Simulation summary

SrPdF4 (I4/mcm) / r2SCAN shifted to the HSE06 gap / refractive index at 589 nm (across c) 1.60 / refractive index at 589 nm (along c) 1.65
AsGeNi<sub>6</sub> (P4/mmm) / DFT (r2SCAN) / resistivity times mean free path along worst axis 21.3 ×10⁻¹⁶ Ω m²
AlIr<sub>3</sub>Sc<sub>2</sub> (P6<sub>3</sub>/mmc) / DFT (r2SCAN) / unscreened plasma energy of free electrons 2.73 eV / least unscreened plasma energy over polarisations 2.54 eV / lowest plasmon 18.60 eV / plasmonic quality −ε1/ε2 at 633 nm 0.01 / sunlight absorbed by an opaque piece 41 % / daylight through a 10 nm film 24 %
rock-salt rubidium iodide / r2SCAN+rVV10 / distance to the next valence band 0.00 eV
Pd<sub>5</sub>Pt<sub>2</sub>Ta (Pbam) / DFT (r2SCAN) / plasma frequency 3.60 eV / rms Fermi velocity 3.31 ×10⁵ m/s / resistivity times mean free path 14.8 ×10⁻¹⁶ Ω m² / lowest plasma frequency 2.92 eV / highest plasma frequency 4.46 eV / resistivity times mean free path along best axis 11.5 ×10⁻¹⁶ Ω m²
Cl<sub>6</sub>RbSnY (P312) / r2SCAN+rVV10 / electrons per atom (filled shells, Rb 4p) 6.0 / band centre from the valence band top (filled shells, Rb 4p) -9.46 eV / electrons per atom (filled shells, Y 4d) 1.6 / electrons per atom (filled shells, Sn 5s) 2.0 / band centre from the valence band top (filled shells, Sn 5s) -4.19 eV / electrons per atom (filled shells, Sn 5p) 1.3
BS<sub>5</sub>Ta<sub>4</sub> (C2/m) / DFT (r2SCAN) / mean Bader charge (Ta) 1.77 e / mean Bader charge (B) -1.90 e / mean Bader charge (S) -1.03 e
CaIr<sub>2</sub>P<sub>2</sub> (P3<sub>2</sub>21) / r2SCAN shifted to the HSE06 gap / refractive index at 589 nm (across c) 4.20 / refractive index at 589 nm (along c) 3.66
Ge<sub>2</sub>Ir<sub>2</sub>Ta (Pnnm) / DFT (r2SCAN) / absorption of a small sphere in water (400 to 700 nm) 7.1 μm²/μm³ / absorption of a small sphere in water (700 to 1350 nm) 2.5 μm²/μm³
PbPo<sub>3</sub>Sn<sub>2</sub> (Immm) / r2SCAN+rVV10 / permittivity at 633 nm (ε1) -34 / permittivity at 633 nm (ε2) 41
Ti2CuAl3 (R-3m) / DFT (r2SCAN) / field gradient Vzz (Ti) -0.70 ×10²¹ V/m² / field gradient's asymmetry (Ti) 0.00 / quadrupole coupling size (Ti) 4.17 MHz / highest NQR line (Ti) 0.893 MHz / field gradient Vzz (Cu) 1.59 ×10²¹ V/m² / field gradient's asymmetry (Cu) 0.00
polydymite (trinickel tetrasulfide) / DFT (r2SCAN) / mean Bader basin volume (Ni) 10.3 Å³ / mean Bader basin volume (S) 18.4 Å³
Mo<sub>5</sub>V<sub>4</sub>Zr (P4/mmm) / DFT (r2SCAN) / wavelength (dip in reflectance) 420 nm / reflectance (dip in reflectance) 55 %
MgNiPtZr (F-43m) / DFT (r2SCAN) / shear modulus 48.4 GPa / Young's modulus 131 GPa / Poisson ratio 0.35 / density 9.45 g/cm³ / hydrostatic bulk modulus 146 GPa / universal anisotropy index 1.2
Fe2AlO4 (P4122) / r2SCAN+U / effective density of valence states at 300 K 1.8e+20 per cm³ / distance to the next valence band of its spin 0.00 eV / distance to the valence top of the other spin 1.36 eV
AmCu<sub>2</sub>LaO<sub>6</sub>Sr (I4mm) / DFT (r2SCAN) / hole mass (in the ab plane) 3.3 m_e
Mn<sub>4</sub>O<sub>9</sub>Ta<sub>2</sub> (P-3c1) / r2SCAN+U / electron mass (in the ab plane) 1.3 m_e / electron mass (along c) 1.1 m_e
ScAgSn (P-62m) / DFT (r2SCAN) / reflectance (450 nm) 52 % / reflectance (550 nm) 49 % / reflectance (633 nm) 53 % / reflectance (650 nm) 52 %
O<sub>12</sub>P<sub>4</sub>RbTm (P2<sub>1</sub>/c) / r2SCAN shifted to the HSE06 gap (remark: 4f levels left out) / onset of direct absorption at 1 per μm 8.34 eV / calculated onset above band gap 0.76 eV / onset of direct absorption at 10 per μm 8.80 eV / direct absorption at 589 nm 0.00 per μm / efficiency of an ideal solar cell 0.5 μm thick by direct absorption 0.0 %
Cu<sub>2</sub>P<sub>4</sub>Sr<sub>3</sub> (C2/m) / DFT (r2SCAN) / bulk modulus 61 GPa
GdSbZr (I4/mmm) / r2SCAN+rVV10 / site moments (Gd) 7.30 μB / site moments (Zr) 0.06 μB / site moments (Sb) -0.06 μB
AlNi<sub>5</sub>Sc<sub>12</sub> (Immm) / DFT (r2SCAN) / width of hyperbolic range 0.00 eV / mean interband ε2 from 800 to 2500 nm 40
CaCrRuP2 (I-4m2) / hybrid DFT (HSE06) / calculated band gap 0.0 eV
NaPZn (P4/nmm) / hybrid DFT (HSE06) / calculated band gap 1.8 eV
Ba8RhPt2In (P2/m) / DFT (r2SCAN) / reflectance (450 nm) 33 % / reflectance (550 nm) 51 % / reflectance (633 nm) 54 % / reflectance (650 nm) 54 %
In<sub>3</sub>Nb<sub>2</sub>Ti<sub>4</sub> (C2/m) / DFT (r2SCAN) / calculated band gap 0.0 eV
YRhSb2 (P4/nmm) / DFT (r2SCAN) / mean Bader charge (Y) 1.70 e / mean Bader charge (Rh) -0.75 e / mean Bader charge (Sb) -0.47 e
Ca<sub>6</sub>Pd<sub>5</sub>Zn (Immm) / DFT (r2SCAN) / formation energy -0.6 eV/atom
F<sub>5</sub>InKLi (C2/c) / r2SCAN shifted to the HSE06 gap / refractive index at 589 nm (at 11° from c) 1.39 / refractive index at 589 nm (at 34° from a) 1.40 / refractive index at 589 nm (along b) 1.41
Au<sub>2</sub>MgSb (P4/mmm) / DFT (r2SCAN) / field gradient Vzz (Mg) -0.50 ×10²¹ V/m² / field gradient's asymmetry (Mg) 0.04 / quadrupole coupling size (Mg) 2.42 MHz / highest NQR line (Mg) 0.727 MHz / field gradient Vzz (Sb) -29.1 ×10²¹ V/m² / field gradient's asymmetry (Sb) 0.03
(C<sub>2</sub>H<sub>5</sub>N<sub>4</sub>)(NO<sub>3</sub>) (Cc) / r2SCAN+rVV10 / elastic constant (C46) 1.0 GPa
AlC<sub>2</sub>Cr<sub>4</sub>In (P-6m2) / DFT (r2SCAN) / volume 13 Å³/atom